DFT results

scheelite-type MoSrO4(001) surface, 6.1 Å film by PBE0@PBE → IP 8.70 eV
SnGe [P3m1], (11-20) surface, 8.6 Å film, hydrogen-capped by PBEsol+D3(BJ) → IP 4.49 eV
orthorhombic Ta2O5(010) surface [Pmmn], 13.0 Å film by GGA-PBEsol → IP 5.64 eV
wurtzite GaP(11-20) surface [P63mc], 3.8 Å film by rSCAN → IP 6.10 eV [experiment: GaP (F-43m): ionisation energy = 5.86 eV]
stishovite (SiO2) [P42/mnm], (100)-oriented surface, 4.2 Å film by GGA-PBE → IP 9.14 eV [experiment: SiO2 (amorphous): ionisation energy = 9.4 eV]
monoclinic SnHfO4(100) surface [C2/m], 15.8 Å film by r²SCAN → IP 6.20 eV
orthorhombic Ga2PAs(110) surface [Pmc21], 3.4 Å film by RPBE → IP 5.28 eV
AlGa5Se3S3, sheet by PBE+D3 (remark: doubtful) → IP 5.54 eV
orthorhombic Al2InP2As(100) surface [Imm2], 8.0 Å film by PBE+D3(BJ) → IP 5.43 eV
orthorhombic GaSbP2(010) surface [Ima2], 9.6 Å film by GGA-PBEsol → IP 4.56 eV
Si2CGe [R3m], (11-20) surface, 3.6 Å film by GGA-PBE → IP 5.01 eV
monoclinic ZnMg3O4(010) surface [C2/m], 7.5 Å film by GGA-PBEsol → IP 4.64 eV